Simulation summary

Task: estimate the r²SCAN+rVV10 result for La7PdCl12 (space group P-1).
Answer: CBM effective mass 2.60 mₑ

Q: What does r²SCAN+U give for AgNiInF₆ (space group P-31c)?
A: The CBM effective mass is 0.52 mₑ.

Task: estimate the r²SCAN+U result for La2CoFeO6 (space group R-3).
Answer: CBM effective mass 1.30 mₑ

Task: estimate the r²SCAN+rVV10 result for Ca3AlP3 (space group P-1).
Answer: CBM effective mass 0.90 mₑ

Task: estimate the r2SCAN result for Rb₃Li₂TiF₉ (space group P-3m1).
Answer: CBM effective mass 49.00 mₑ

Q: What does r2SCAN give for Ba₂Ta₆O₁₅(TeO₃)₂ (space group C2/m)?
A: The CBM effective mass is 1.00 mₑ.

Task: estimate the r²SCAN+rVV10 result for K₂AgBi (space group Cmcm).
Answer: CBM effective mass 0.24 mₑ

Q: What does r²SCAN+rVV10 give for PaSbSe₄ (space group C2/m)?
A: The CBM effective mass is 3.50 mₑ.

Task: estimate the r²SCAN+rVV10 result for TlPbPrBr₆ (space group P-31c).
Answer: CBM effective mass 2.90 mₑ

Task: estimate the r2SCAN result for K₃ScPu₂O₉ (space group P-3m1).
Answer: CBM effective mass 9.70 mₑ

Q: What does r²SCAN+rVV10 give for Rb₂CdGeCl₆ (space group Fm-3m)?
A: The CBM effective mass is 0.32 mₑ.

Task: estimate the r²SCAN+rVV10 result for SbPS4 (space group P21/m).
Answer: CBM effective mass 0.79 mₑ

Task: estimate the r²SCAN+rVV10 result for Rb₂DyTmSe₄ (space group P2/m).
Answer: CBM effective mass 0.52 mₑ

Task: estimate the r2SCAN result for Rb₃LiCu₂F₉ (space group P-3m1).
Answer: CBM effective mass 18.00 mₑ

Task: estimate the r²SCAN+rVV10 result for C₁₈H₁₂N₆O₄Zn (space group C2).
Answer: CBM effective mass 8.50 mₑ

Task: estimate the r²SCAN+U result for Na₂CoTeO₆ (space group Cc).
Answer: CBM effective mass 15.00 mₑ